formula	system	theory	remark	result
surface reaction CH$_2$NH_ads → CH$_2$_ads + NH_ads over Ir(111)	-	r²SCAN+rVV10//rev-vdW-DF2	not checked against measurements	reaction energy relative to isolated adsorbed species, without coadsorbate interactions -0.11 eV
CCHCHCHC* dissociation to CCHCCHC* + H* at the (0001) surface of cobalt	-	rev-vdW-DF2	not checked against measurements	reaction energy relative to isolated adsorbed species, without coadsorbate interactions 0.49 eV
bare W(110)	reaction Hf(NMe2)4 → C8H23HfN4* + H* (by C-H scission; Hf(NMe2)4 = tetrakis(dimethylamido)hafnium) at a full inhibitor layer of ethanethiol (bound by EtSH → C2H5S* + ½ H2; 6.1 per nm²), 1.48 nm² cell	optB88-vdW//r²SCAN+rVV10	not checked against measurements; other bonds change too; the inhibitors move aside, over an unknown barrier	reaction energy from the separated reactants to the adsorbed products 1.49 eV
the reaction CH3OH* → CH3* + OH* on Si-terminated C49-TiSi2(021) (axes a < c < b)	-	optB88-vdW//rev-vdW-DF2	not checked against measurements	reaction energy relative to isolated adsorbed species, without coadsorbate interactions -2.24 eV
reaction Si2* → 2 Si* on Si-terminated NbSi2(10-12)	-	optB88-vdW//rev-vdW-DF2	not checked against measurements	reaction energy relative to isolated adsorbed species, without coadsorbate interactions 0.33 eV
SiN:H (amorphous, H content 20 at.%, model Si$_{44}$N$_{62}$H$_{26}$)	reaction Si-N + H2O → Si-OH + H-N of one molecule with one Si-N bond, single typical site: bond length 1.71 Å, Si under attack with 4 N neighbors, departing N with 3 Si neighbors and angles to the bond of 111° and 131°	rev-vdW-DF2 on r²SCAN+rVV10 geometries	the same calculation in r2SCAN+rVV10 missed its lab check on reaction energies; the glass is a bond-switching model; other bonds change too; the attacked bond doesn't fully break	net reaction energy E$_{rxn}$ (reference: molecule in vacuum and empty glass matrix, negative values favorable) 1.09 eV
reaction C2H6* → 2 CH3* on Si-terminated hexagonal MoSi2(10-11)	-	r²SCAN+rVV10//rev-vdW-DF2	not checked against measurements	reaction energy relative to isolated adsorbed species, without coadsorbate interactions -0.78 eV
surface reaction CH$_2$CCO_ads → CH$_2$C_ads + CO_ads over Rh(111)	-	r²SCAN+rVV10//rev-vdW-DF2	not checked against measurements; the slab's lower magnetic state isn't used	reaction energy relative to isolated adsorbed species, without coadsorbate interactions -1.40 eV